Computed values

At the r²SCAN+rVV10 level, a shorted capacitor of polar (Pca21) Hf0.5Zr0.5O2 (001) between Ti-ended TiN(111) electrodes (8 cation planes thick, ordered alloy, rock-salt TiN strained to fit the film, abrupt single-domain model, polarization counted from cubic fluorite, with Nb in place of all the outermost cations and 1/2 O added for each outermost cation at its top interface, polarized away from the top interface, at the interface that the polarization points toward) (remark: not checked against measurements; the film became distorted at an interface; the film reconstructed here) shows an areal number density of film O to electrode Ti contacts of 22.7 per nm², a minimum O(film)–Ti(electrode) interatomic distance d_min of 2.08 Å, an average O(film)–Ti(electrode) bond length of 2.18 Å, an areal number density of film Hf to electrode Ti contacts of 11.4 per nm², a minimum Hf(film)–Ti(electrode) interatomic distance d_min of 2.86 Å and an average Hf(film)–Ti(electrode) bond length of 3.20 Å.